According to HISS, a single N-for-O substitution in an amorphous oxide with cation composition In:Ga:Zn = 10:1:1 (where the host O had bonds of 1.83 Å to Ga, 1.94 Å to Zn and 2.13 Å to In) (remark: a learned potential made the glass; not checked against measurements, and a related check on crystals missed; a single hole may be bound too weakly; one site in one model; may include the glass's own relaxation) has an effective correlation energy U of 0.83 eV. At the HISS level, an interstitial C defect in the near-interface region of a SiO₂/4H-SiC(112̄0) stack (0.9 Å into the amorphous SiO2 from interface 1, bonded to 1 C + 1 O at charge +2, bonded to 1 O at charge -2) (remark: one site in one model; includes a wider rearrangement of the stack; the defect moves or rebonds away from this site; not converged with the cell's size; its depth differs with its charge; the same calculation in HSE06 missed its lab check) shows a U_eff (q = 0) of 4.20 eV and a U_eff (q = -1) of -1.22 eV. At the DFT (r2SCAN) level, a peroxide-type STH defect (q = +2) in a-InGaZnO (In/Ga/Zn = 4/1/1) (within a few Å of a VBM O site, initial bond lengths: O–Zn 1.91 and 1.91 Å, O–In 2.12 Å) (remark: a learned potential made the glass; not checked against measurements, and a related check on crystals missed; a single hole may be bound too weakly; one site in one model; the holes would rather be in the valence band) shows an effective correlation energy U of -0.04 eV. According to hybrid DFT (HSE06), interstitial H near the interface of amorphous HfO2 on amorphous In2O3 (6.8 Å into the amorphous In2O3 from interface 2, bonded to 1 O at charge +1, bonded to 2 In at charge -1) (remark: one site in one model; not converged with the cell's size; its depth differs with its charge; this method missed its lab check) has a U_eff (q = 0) of -4.18 eV. According to DFT (r2SCAN), a Ga vacancy near the interface of Al2O3 on GaN(0001) (GaN side of interface 1, the Ga-face (0001) of GaN facing Al₂O₃, 6.1 Å in, 4 N neighbours) (remark: one site in one model; the same calculation in HSE06 missed its lab check) has a U_eff (q = -1) of 0.37 eV. At the hybrid DFT (HSE06) level, an O vacancy near the interface of amorphous Al2O3 on amorphous SiO2 (5.2 Å into the amorphous Al2O3 from interface 1, at a site bonded to 4 Al) (remark: one site in one model; a nearby site is lower; a lower state of another sort isn't counted; includes a wider rearrangement of the stack; not converged with the cell's size; a lower structure may be missing; this method missed its lab check) shows a U_eff (q = +1) of -0.85 eV. According to HISS, O_i defect in amorphous In-Zn oxide, cation ratio In:Zn = 1:2 (at a site where it rests at charge 0 as a peroxide ion, with O bonded to Zn at 1.97 Å, Zn at 2.08 Å, and O bonded to In at 2.13 Å, In at 2.23 Å, Zn at 2.42 Å) (remark: a learned potential made the glass; not checked against measurements, and a related check on crystals missed; a single hole may be bound too weakly; one site in one model) has an effective correlation energy U of -0.63 eV. According to HISS, the N-for-O substitution in amorphous Ga-Zn oxide with 2 Ga to every 1 Zn (on a threefold-coordinated O site with Ga neighbors at 1.89, 1.93 and 1.96 Å in the pristine host) (remark: a learned potential made the glass; not checked against measurements, and a related check on crystals missed; a single hole may be bound too weakly; one site in one model; includes a lasting rearrangement of the glass) has an effective correlation energy U of -0.05 eV. At the hybrid DFT (HSE06) level, nitrogen substituting for oxygen in amorphous InGaZnO₄ with a low density of 4.75 g/cm³ (oxygen site, original nearest neighbors: Ga 1.81 Å, In 2.05 Å, In 2.21 Å) (remark: a learned potential made the glass; not checked against measurements, and a related check on crystals missed; a single hole may be bound too weakly; one site in one model; may include the glass's own relaxation) shows an effective correlation energy U of 0.70 eV. At the TASK level, interstitial H in the SiO₂/Si(111) interface region (2.5 Å into Si from interface 2, 2 Si bonds at q = +1, 1 Si bonds at q = -1) (remark: one site in one model; the same calculation in HSE06 missed its lab check) shows a U_eff (q = 0) of 0.03 eV. At the DFT (r2SCAN) level, a peroxide-type STH defect (q = +2) in a-InGaZnO (In/Ga/Zn = 1/1/2) (on atoms at most a few Å from an O site at the VB maximum, starting Zn–O bond distances 1.88/1.90/1.91 Å) (remark: a learned potential made the glass; not checked against measurements, and a related check on crystals missed; a single hole may be bound too weakly; one site in one model; includes a lasting rearrangement of the glass; the holes would rather be in the valence band) shows an effective correlation energy U of 0.30 eV. According to hybrid DFT (HSE06), N on O's site in amorphous In-Ga-Zn oxide (In:Ga:Zn = 3:1:2) (mean over sites) (remark: a learned potential made the glass; not checked against measurements, and a related check on crystals missed; a single hole may be bound too weakly) has an effective correlation energy U of -0.08 eV. At the HSE06 (relaxed in HSE06) level, one N atom replacing one O atom in a-In₂O₃ (on a threefold-coordinated O site with In neighbors at 2.09, 2.10 and 2.17 Å in the pristine host) (remark: a learned potential made the glass; not checked against measurements, and a related check on crystals missed; one site in one model) shows an effective correlation energy U of 1.35 eV. At the DFT (r2SCAN) level, a Si vacancy close to the SiO₂/strained Si₀.₇₅Ge₀.₂₅(001) interface (in-plane lattice constant of Si) (2.0 Å deep in Si₀.₇₅Ge₀.₂₅, measured from interface 2, 4-fold coordinated by Si) (remark: one site in one model; a nearby site is lower; a lower state of another sort isn't counted; the defect moves or rebonds away from this site; includes a wider rearrangement of the stack; the carrier is trapped on other atoms nearby; not converged with the cell's size; the same calculation in HSE06 missed its lab check) shows a U_eff (q = +1) of -1.33 eV and a U_eff (q = 0) of 2.42 eV. At the hybrid DFT (HSE06) level, a single N-for-O substitution in an amorphous oxide with cation composition In:Ga:Zn = 1:2:1 (3-fold O site, pre-defect distances 1.84/1.87 Å to Ga and 2.33 Å to Zn) (remark: a learned potential made the glass; not checked against measurements, and a related check on crystals missed; a single hole may be bound too weakly; one site in one model) shows an effective correlation energy U of 0.47 eV. According to HSE06 (relaxed in HSE06), O_i defect in amorphous In-Ga oxide, cation ratio In:Ga = 1:5 (at a site where it rests at charge 0 as a peroxide ion, with O bonded to Ga at 1.88 Å, Ga at 1.96 Å, and O bonded to Ga at 1.87 Å) (remark: a learned potential made the glass; not checked against measurements, and a related check on crystals missed; one site in one model) has an effective correlation energy U of -0.79 eV. According to DFT (r2SCAN), H interstitial near the amorphous HfO₂/amorphous InGa₃Zn₂O₈ interface (on the a-HfO₂ side, 3.4 Å from interface 2, bonds: 1 O at charge +1, 2 Hf at charge -1) (remark: one site in one model; the same calculation in HSE06 missed its lab check) has a U_eff (q = 0) of -3.00 eV. According to DD-PBE0, a single N-for-O substitution in an amorphous oxide with cation composition In:Ga:Zn = 3:2:1 (averaged over sites) (remark: a learned potential made the glass; not checked against measurements, and a related check on crystals missed; a single hole may be bound too weakly) has an effective correlation energy U of 0.06 eV. According to HSE06 (relaxed in HSE06), a single N-for-O substitution in an amorphous oxide with cation composition In:Ga:Zn = 2:3:1 (O site originally coordinated by Ga (1.98 Å) and three In (2.14, 2.20 and 2.28 Å)) (remark: a learned potential made the glass; not checked against measurements, and a related check on crystals missed; one site in one model) has an effective correlation energy U of -1.24 eV. At the HISS level, a single N-for-O substitution in an amorphous oxide with cation composition In:Ga:Zn = 2:1:2 (oxygen site, original nearest neighbors: Zn 1.98 Å, In 2.08 Å, In 2.09 Å) (remark: a learned potential made the glass; not checked against measurements, and a related check on crystals missed; a single hole may be bound too weakly; one site in one model) shows an effective correlation energy U of 0.63 eV. At the DFT (r2SCAN) level, N on O's site in amorphous Ga-Zn oxide (Ga:Zn = 5:1) (at an O site originally bonded to Ga at 1.90 Å, Ga at 1.92 Å, Zn at 2.01 Å, Zn at 2.12 Å) (remark: a learned potential made the glass; not checked against measurements, and a related check on crystals missed; a single hole may be bound too weakly; one site in one model) shows an effective correlation energy U of 0.07 eV. According to DFT (r2SCAN), an interstitial O2 molecule in amorphous In-Ga-Zn oxide (In:Ga:Zn = 5:1:3) (at a site beside a void where it rests at charge 0 as a triplet O2 molecule, with O bonded to Zn at 2.40 Å, In at 2.62 Å, and O bonded to no metal) (remark: a learned potential made the glass; not checked against measurements, and a related check on crystals missed; one site in one model; in a larger cell the conduction band may take its electrons) has an effective correlation energy U of 0.11 eV. At the TASK level, H interstitial near the amorphous ZrO₂/amorphous Al₂O₃ interface (on the a-ZrO₂ side, 5.8 Å from interface 2, bonds: 1 O at charge +1, 2 Zr at charge -1) (remark: one site in one model; the H stays a proton, with its electrons on the stack's own atoms; the same calculation in HSE06 missed its lab check) shows a U_eff (q = 0) of -1.75 eV. At the HSE06 (relaxed in HSE06) level, a peroxide-type STH defect (q = +2) in a-InGaZnO (In/Ga/Zn = 1/3/2) (within a few Å of a VBM O site, initial bond lengths: O–Zn 1.90 and 1.91 Å, O–In 2.06 Å) (remark: a learned potential made the glass; not checked against measurements, and a related check on crystals missed; one site in one model) shows an effective correlation energy U of -0.47 eV.